First-principles data

Crystal, Space group, System, Theory, Remark, Result
Ca3GaO (calcium gallium oxide), #221, (100)-oriented surface, RPBE, "on the Ca2O side of (100), next to Ca and Ga", "RPBE activation energy for N2* dissociation 0.71 eV; final-state energy EFS for N2 dissociation (adjacent fragments, RPBE) -1.40 eV"
Er3Ru2Ge3 (erbium ruthenium germanide), #63, (010)-oriented surface, RPBE, "on (010), nearest to Ge", "RPBE activation energy for N2* dissociation 1.16 eV; activation barrier Ea for dissociating gaseous N2 on the surface, calculated with the RPBE functional 0.67 eV; final-state energy EFS for N2 dissociation (adjacent fragments, RPBE) -1.30 eV; DFT-RPBE transition state energy for dissociative chemisorption of N2 0.67 eV"
LaRu2Si (lanthanum ruthenium silicide), #63, (010)-oriented surface, RPBE, "on the La side of (010), next to La and Ru", "RPBE activation energy for N2* dissociation 0.83 eV; DFT-RPBE transition state energy for dissociative chemisorption of N2 0.15 eV; final-state energy EFS for N2 dissociation (adjacent fragments, RPBE) -0.99 eV"
(001) intermetallic Ho2Co2Al surface, #71, -, RPBE, "on (001), nearest to Al and Co", "RPBE activation energy for N2* dissociation 1.02 eV; final-state energy EFS for N2 dissociation (adjacent fragments, RPBE) -0.35 eV; DFT-RPBE transition state energy for dissociative chemisorption of N2 0.57 eV"
Mo2P (molybdenum phosphide), #62, (011)-oriented surface, RPBE, "on (011), next to Mo", "RPBE activation energy for N2* dissociation 1.75 eV; activation barrier Ea for dissociating gaseous N2 on the surface, calculated with the RPBE functional 0.99 eV; final-state energy EFS for N2 dissociation (adjacent fragments, RPBE) -0.18 eV; DFT-RPBE transition state energy for dissociative chemisorption of N2 0.99 eV"
Ta2TcB2 (tantalum technetium boride), #58, (221)-oriented surface, RPBE, "on (221), next to Ta and Tc", "RPBE activation energy for N2* dissociation 0.40 eV; final-state energy EFS for N2 dissociation (adjacent fragments, RPBE) -2.61 eV"
LaNi2Zn3, Pnma, (101) surface, RPBE, "on (101), next to La, Ni and Zn", "RPBE activation energy for N2* dissociation 1.83 eV; activation barrier Ea for dissociating gaseous N2 on the surface, calculated with the RPBE functional 1.50 eV; final-state energy EFS for N2 dissociation (adjacent fragments, RPBE) -0.11 eV; DFT-RPBE transition state energy for dissociative chemisorption of N2 1.5 eV"